Computed values

Compound; Space group; Case; Method; Remark; Result
amorphous SiO2 with 4.1 OH/nm²; -; "(cyclopentadienyl)tris(dimethylamido)hafnium adsorbed on a full inhibitor layer of bis(dimethylamino)dimethylsilane (bound by SiMe2(NMe2)2 + H* → SiC4H12N* + C2H7N; 2.1 per nm²), less one molecule per cell,, 1.45 nm² supercell"; ωB97M-V//r²SCAN+rVV10; "not checked against measurements; one patch of a glass that a learned potential made; the reference layer relaxed to a lower form; the slab has a lower form"; ΔE_ads for the molecularly adsorbed state (negative = stable) -0.98 eV
beta-Si3N4; P63/m; O on N's site, 2c (on the threefold axis) N site, charge -1, no free-carrier scattering, 1e20 defects/cm³, averaged over directions; HSE06 (partly with r²SCAN force constants) + T-matrix and Boltzmann transport; "the same calculation in r2SCAN missed its lab check on dopants that give free carriers; the defect's scattering is probably a little low; this method makes the pure crystal's conductivity far too high"; "κ_lat at 300 K with boundary scattering (L = 20 nm) 18.0 W/m-K; κ_lat at 300 K with boundary scattering (L = 100 nm) 36.4 W/m-K; κ_lat at 300 K with boundary scattering (L = 1000 nm) 71.3 W/m-K"
reduced-density amorphous InGaZnO4 (ρ = 5.24 g cm⁻³); -; "Ga atom (bonded to 4 O; 3.58 Å from the defect) at interstitial H (charge +1; as a hydroxyl; nearest metals Ga at 2.5 Å, Zn at 2.7 Å, In at 2.9 Å, Ga at 3.0 Å and In at 3.0 Å)"; LAK on r²SCAN geometries; "such values missed their lab check; a learned potential made the glass"; ⁷¹Ga quadrupolar coupling constant C_Q 11.6 MHz
the reaction H2* + O* → OH* + H* on Mo(111); -; -; harmonic transition-state theory on rev-vdW-DF2; this method missed its lab check on barriers; "log10 of the site-normalized forward rate constant in s⁻¹ at unit coverages, 200 °C 7.8; log10 of the site-normalized forward rate constant in s⁻¹ at unit coverages, 300 °C 8.7; log10 of the site-normalized forward rate constant in s⁻¹ at unit coverages, 400 °C 9.2; lg(k_rev/s⁻¹) at 300 °C, site-normalised, unit coverages 6.9"
SiHCl* dissociation to SiCl* + H* at the (0001) surface of cobalt; -; -; r²SCAN+rVV10//rev-vdW-DF2; not checked against measurements; energy change of the surface reaction, each species adsorbed on its own -0.49 eV
reaction N2H4* → 2 NH2* on Ru(0001) precovered with 1.3 (EtCp) per nm²; -; surface cell area 1.59 nm²; harmonic transition-state theory on optB88-vdW//rev-vdW-DF2; the same calculation in rev-vdW-DF2 missed its lab check on clean surfaces' barriers; "log10 k_fwd (s⁻¹) at 200 °C 11.0; log10 k_fwd (s⁻¹) at 300 °C 11.4; log10 k_fwd (s⁻¹) at 400 °C 11.7; lg(k_rev/s⁻¹) at 300 °C, site-normalised, unit coverages -4.4"
lone Ru ad-atom on Pd(100); -; -; GGA-PBEsol; -; "shortest distance to an Pd atom at the most stable adsorption site 2.47 Å; adatom z coordinate at its ground-state site, with the clean surface's topmost atom at z = 0 1.46 Å; Bader partial charge at the energetically preferred site 0.33 e; unsigned Hirshfeld spin moment of the adatom in its ground-state adsorption site 2.47 μ_B"
dissociation of adsorbed CH2OH into adsorbed CH2 and OH on the Al-terminated Al3Ta(110) surface; -; -; harmonic transition-state theory on RPBE//rev-vdW-DF2; -; "log10 k_fwd (s⁻¹) at 200 °C 7.3; log10 k_fwd (s⁻¹) at 300 °C 8.4; log10 k_fwd (s⁻¹) at 400 °C 9.3; lg(k_rev/s⁻¹) at 300 °C, site-normalised, unit coverages -3.6"
isolated system of one neutral nickel atom and one neutral silver atom; -; lowest state found, classical two-body scattering using the repulsive portion of V(R), COM collision energy; scalar-relativistic LDA; not checked against measurements; "σMT(E = 100 eV) 4.09 Å²; σMT(E = 300 eV) 2.58 Å²; σMT(E = 1000 eV) 1.42 Å²; σMT(E = 3000 eV) 0.774 Å²"
pristine GaAs(110) after adsorption of 2.2 HF/nm²; -; removal of one surface atom as GaF3(g), 1.35 nm² surface cell; HSE06//r²SCAN+rVV10; "not checked against measurements; an upper bound"; energy cost of removal at the easiest site found, with any ligands abstracted from the surface 2.91 eV
bare (100) face of TiN; -; "bis(ethylcyclopentadienyl)ruthenium adsorbed on a full inhibitor layer of benzotriazole (bound by benzotriazole → C6H4N3* + ½ H2; 5.0 per nm²), 1.78 nm² supercell"; r²SCAN+rVV10; -; "shortest H(molecule)–H(inhibitor) distance 2.12 Å; precursor Ru height relative to the top of the undisturbed layer (highest heavy atom) 3.8 Å; net Bader charge of the adsorbed molecule 0.01 e"
bixbyite In2O3; Ia-3; substitutional palladium on the indium site, charge +1, on the In site with 6 O at 2.18 Å, atom: In with 6 O at 2.11 to 2.22 Å, 3.8 Å from the defect; HSE06 ΔSCF on r²SCAN geometries; such values missed their lab check, which had only other elements; "ΔEB(In 3d) relative to the same site in the perfect lattice 0.34 eV; In 3d binding energy minus its site-averaged value in the defect-free lattice 0.36 eV"
cubic Ir; Fm-3m; Ru impurity; r²SCAN; this method missed its lab check on differences between solutes; equilibrium vacancy-mechanism diffusion activation energy Q, measured from its lowest-energy site 4.38 eV
amorphous multicomponent oxide with In, Ga and Zn cations in a mole ratio of 1:1:4; -; "O atom (bonded to 1 Ga and 2 Zn; 2.91 Å from the defect) at interstitial H (charge +1; as a hydroxyl; nearest metals Ga at 2.5 Å, Zn at 2.5 Å, Zn at 2.5 Å, Zn at 2.6 Å and Zn at 2.9 Å)"; r²SCAN; "not checked against measurements; a learned potential made the glass; without the cell's charged background, about 0.2 eV higher per unit of positive charge; with the core hole its sign may differ"; "ΔEB(O 1s, initial state) with respect to the pristine-film O average -0.32 eV; change in the atom's initial-state O 1s binding energy on introducing the defect 0.22 eV"
SiH2 adsorbed on amorphous HfO2 with 6.7 OH per nm²; -; coverage 0.84 per nm², reacted: SiOH3 (with OH from the surface, on O); r²SCAN+rVV10; "not checked against measurements; one small patch, and a learned potential made the glass; other products may be lower"; reactive adsorption energy from the gas (negative if exothermic) -1.08 eV
isolated system of one neutral arsenic atom and one neutral barium atom; -; zero of energy at infinitely separated atoms, lowest electronic state obtained; scalar-relativistic LDA; not checked against measurements; "interatomic potential at 1.3 Å 65.81 eV; interatomic potential at 1.4 Å 44.00 eV; interatomic potential at 1.5 Å 29.03 eV; interatomic potential at 1.6 Å 18.82 eV; interatomic potential at 1.8 Å 7.133 eV; interatomic potential at 2 Å 1.451 eV"